{"compound": "monoclinic HfO2", "space_group": "P21/c, No. 14", "system": "Ba(Hf)–Zr(Hf), charge -1, spin 1/2, about C1 symmetry, nucleus: O with 3 Hf at 2.05 to 2.12 Å, 2.66 Å from the atom with the most spin", "method": "PBEsol on HSE06 geometries", "remark": "this charge is never the stable one", "isotropic hyperfine parameter a for ¹⁷O [MHz]": -4.75, "¹⁷O dipolar hyperfine coupling T (A∥ = a_iso + 2T) [MHz]": -5.52, "¹⁷O C_Q [MHz]": -0.46, "spin-up minus spin-down electron count in the atom's Voronoi cell [electrons]": 0.034}